When a Pb(Cd) center (site 1 of 3) in orthorhombic ordered CdS0.75Se0.25 (Pmn2_1) (1 of 16 replaced) is calculated with GGA-PBEsol, the substitutional energy is 0.80 eV. We ran GGA-PBEsol on a neutral H interstitial in ScCoZn (P31m) (27-atom cell, from the pure elements) and found that its ΔE_f is -0.67 eV. When a Te(S) center in trigonal rubidium thallium sulfide (RbTlS) (P3m1) (1 of 9 replaced) is calculated with HSE06, the substitutional energy is 0.06 eV. We ran r2SCAN+rVV10 on a sheet of GeO (Pca21) (2 layers) and found that its E_vac − E_VBM is 5.56 eV.